Computed values

Calculations on the lanthanum tin telluride La₈Sn₅Te (I4̄) with r²SCAN yield an elastic shear modulus of 26 GPa and a modulus of elasticity of 66 GPa.
Calculations on the scandium hafnium nitride ScHf₂N₃ (Immm) with r²SCAN yield an elastic shear modulus of 186 GPa and a modulus of elasticity of 450 GPa.
With r²SCAN, we obtain for the cobalt gold oxide CoAuO₂ (P6₃/mmc) an elastic shear modulus of 75 GPa and a modulus of elasticity of 200 GPa.
With r2SCAN+rVV10, we obtain for Ga4Se3S (P63mc) an elastic shear modulus of 20 GPa and a modulus of elasticity of 51 GPa.
With r²SCAN, we obtain for La2Pd2O7 (Fd-3m) an elastic shear modulus of 78 GPa and a modulus of elasticity of 203 GPa.
With r2SCAN+rVV10, we obtain for TiRb₂TeO₆ (Fm3̄m) an elastic shear modulus of 121 GPa and a modulus of elasticity of 294 GPa.
Calculations on Zr6NiSb2 (P-62m) with r²SCAN yield an elastic shear modulus of 67 GPa and a modulus of elasticity of 170 GPa.
With r2SCAN+rVV10, we obtain for Cu₂GeTe₂Se (Imm2) an elastic shear modulus of 25 GPa and a modulus of elasticity of 67 GPa.
With r²SCAN, we obtain for A15 SnMo₃ an elastic shear modulus of 111 GPa and a modulus of elasticity of 286 GPa.
With r²SCAN, we obtain for intermetallic Fe₃Pt (Fm3̄m) an elastic shear modulus of 78 GPa and a modulus of elasticity of 207 GPa.
Calculations on Cu₂SiSe₃ (P3₁) with r2SCAN+D4 yield an elastic shear modulus of 31 GPa and a modulus of elasticity of 82 GPa.
With r²SCAN, we obtain for the zirconium phosphide Zr₂P (P6̄2m) an elastic shear modulus of 79 GPa and a modulus of elasticity of 201 GPa.
With r²SCAN, we obtain for PrGeO (R-3m) an elastic shear modulus of 57 GPa and a modulus of elasticity of 143 GPa.
Calculations on the cerium oxide Ce₇O₁₂ (R3̄) with r2SCAN+rVV10 yield an elastic shear modulus of 61 GPa and a modulus of elasticity of 160 GPa.
With r²SCAN, we obtain for AlZnPS (R3m) an elastic shear modulus of 44 GPa and a modulus of elasticity of 112 GPa.
Calculations on the indium aluminum nitride In₂AlN₃ (P6₃mc) with r²SCAN yield an elastic shear modulus of 69 GPa and a modulus of elasticity of 180 GPa.
With r²SCAN, we obtain for cobalt chromate (Cmcm) an elastic shear modulus of 50 GPa and a modulus of elasticity of 125 GPa.
Calculations on intermetallic MoCr₃ (Cmcm) with LDA yield an elastic shear modulus of 124 GPa and a modulus of elasticity of 326 GPa.
With r²SCAN, we obtain for tetracalcium trialuminate (I4̄3m) an elastic shear modulus of 35 GPa and a modulus of elasticity of 95 GPa.
Calculations on the calcium manganese oxide Ca₂Mn₃O₈ (C2/m) with r2SCAN+U yield an elastic shear modulus of 65 GPa and a modulus of elasticity of 169 GPa.
With r²SCAN, we obtain for the lithium vanadium arsenide LiVAs (P4/nmm) an elastic shear modulus of 40 GPa and a modulus of elasticity of 98 GPa.
With r²SCAN, we obtain for the sodium iridium oxide Na₄IrO₄ (I4/m) an elastic shear modulus of 29 GPa and a modulus of elasticity of 73 GPa.
Calculations on Cu2CdSiTeSe3 (Cm) with r²SCAN yield an elastic shear modulus of 25 GPa and a modulus of elasticity of 67 GPa.
Calculations on UNa₂TeO₇ (Imma) with r²SCAN yield an elastic shear modulus of 32 GPa and a modulus of elasticity of 86 GPa.
Calculations on Mn3Cr2Si3O12 (Ia-3d) with r2SCAN+U yield an elastic shear modulus of 78 GPa and a modulus of elasticity of 204 GPa.
Calculations on Ti₃Se₂S₄ (C2/m) with r2SCAN+D4 yield an elastic shear modulus of 26 GPa and a modulus of elasticity of 62 GPa.
Calculations on Mn₅SiB₂ (I4/mcm) with r²SCAN yield an elastic shear modulus of 135 GPa and a modulus of elasticity of 318 GPa.
With r²SCAN, we obtain for the scandium bismuth telluride Sc₄Bi₃Te (Cmmm) an elastic shear modulus of 38 GPa and a modulus of elasticity of 96 GPa.
Calculations on the scandium nitride Sc₄N₃ (R3̄m) with r²SCAN yield an elastic shear modulus of 88 GPa and a modulus of elasticity of 220 GPa.
Calculations on the scandium sulfide Sc₆S₅ (C2/m) with r²SCAN yield an elastic shear modulus of 52 GPa and a modulus of elasticity of 133 GPa.
Calculations on the hafnium iron nitride Hf₄FeN₂ (Cmcm) with r²SCAN yield an elastic shear modulus of 127 GPa and a modulus of elasticity of 313 GPa.
With r2SCAN+rVV10, we obtain for Ag2HgSnSeS3 (Cm) an elastic shear modulus of 12 GPa and a modulus of elasticity of 34 GPa.